Computed values

Sn2AsTe (space group R-3m) | r2SCAN+rVV10 | ρ_calc 6.74 g/cm^3 | crystal binding energy relative to isolated atoms 3.28 eV/atom | N(E_F) 0.545 per eV per atom
BAs (space group P6_3mc) | r2SCAN | ρ_calc 5.21 g/cm^3 | energy above the lowest-energy combination of other phases 22 meV per atom | crystal binding energy relative to isolated atoms 4.63 eV/atom; vs expt.: BAs (F-43m): density 5.22 g/cm³